When a defect pair of yttrium on the hafnium site and indium on the hafnium site in monoclinic hafnia (charge -1, spin 1/2, about C1 symmetry, nucleus: Hf with 7 O at 2.03 to 2.24 Å, 2.13 Å from the atom with the most spin) is calculated with r2SCAN on HSE06 geometries (remark: this charge is never the stable one; the isotropic part lacks core polarization), the Hf-177 isotropic HFCC is -17.1 MHz and the ¹⁷⁷Hf dipolar HFC A_dip (A∥ = A_iso + 2A_dip) is 0.24 MHz.